Computed values

At the OFR2 level, Mg3SnSTe2Se in Cm, #8 (remark: doubtful: it includes the strain energy of another functional's geometry) shows a mixing enthalpy with respect to Cm Mg3SnSSe3 and Cm Mg3SnSTe3 of 17.53 meV/atom.